Calculated properties

crystal; space group; system; theory; result; measured
ordered Sc0.8In0.2N; C2/m, No. 12; -; PET-OMat-S+D3(BJ) (machine-learned potential); lowest zone-center optical phonon frequency (negative if imaginary) 131.7 cm^-1; -
anatase hafnium oxide; I4_1/amd, No. 141; +0.5% biaxial strain in the (001) plane; vdW-DF; lowest zone-center optical phonon frequency (negative if imaginary) 106.8 cm^-1; -
ordered In0.5Ga0.5Sb; P3m1, No. 156; +1.5% shear strain between [11-20] and [1-100]; PET-MAD-S 1.6 (machine-learned potential); lowest zone-center optical phonon frequency (negative if imaginary) 41.13 cm^-1; -
CaCdCo4O8; F-43m, No. 216; -; CHGNet 0.3.0 (machine-learned potential); lowest zone-center optical phonon frequency (negative if imaginary) 96.62 cm^-1; -
AuAgSn; R3m, No. 160; -; PET-OMAD-S (machine-learned potential); lowest zone-center optical phonon frequency (negative if imaginary) 66.39 cm^-1; -
ordered HgSe0.5S0.5; P-4m2, No. 115; -; DFT-PBE; lowest zone-center optical phonon frequency (negative if imaginary) 19.72 cm^-1; -
Al3PAs2; P3m1, No. 156; -; DFT-PBE; "lowest zone-center optical phonon frequency (negative if imaginary) 68.33 cm^-1; mean high-frequency relative permittivity 9.035; n_avg (long-wavelength limit, mean over directions) 3.006; linear birefringence (e-ray index minus o-ray index) -0.003"; -
wurtzite boron nitride; -; -2% biaxial strain in the (11-20) plane; DFT-PBEsol; "lowest zone-center optical phonon frequency (negative if imaginary) 468.1 cm^-1; mean high-frequency relative permittivity 4.609"; unstrained BN (phase not stated): electronic permittivity = 4.5
Ag3Bi2SbS6; P-3m1, No. 164; -; DFT-PBE; lowest zone-center optical phonon frequency (negative if imaginary) -75.07 cm^-1; -
HgCd2SeTe2; I-4m2, No. 119; -; Stillinger-Weber (force field); lowest zone-center optical phonon frequency (negative if imaginary) 53.89 cm^-1; -
matlockite-type BaFI; -; -; DFT-PBEsol; "lowest zone-center optical phonon frequency (negative if imaginary) 65.99 cm^-1; mean high-frequency relative permittivity 3.904; n_avg (long-wavelength limit, mean over directions) 1.976; linear birefringence (e-ray index minus o-ray index) -0.048"; -
α′-Ag3In; Pm-3m; -; DFT-PBE; lowest zone-center optical phonon frequency (negative if imaginary) 84.56 cm^-1; -
Mg2ZnO3; P-3m1, No. 164; -3% uniaxial strain along [0001]; rigid-ion Morse (force field); lowest zone-center optical phonon frequency (negative if imaginary) 167.9 cm^-1; -
cubic BaZrO3; Pm-3m; at 6 GPa; DFT-PBE; lowest zone-center optical phonon frequency (negative if imaginary) 110.0 cm^-1; -
ordered Na2S0.5Se0.5; P4/mmm, No. 123; +2% biaxial strain in the (001) plane; r2SCAN+D3(BJ); lowest zone-center optical phonon frequency (negative if imaginary) 123.2 cm^-1; -
HfGe2WO8; Cmm2, No. 35; -; MACE-MPA-0 (machine-learned potential); lowest zone-center optical phonon frequency (negative if imaginary) 95.70 cm^-1; -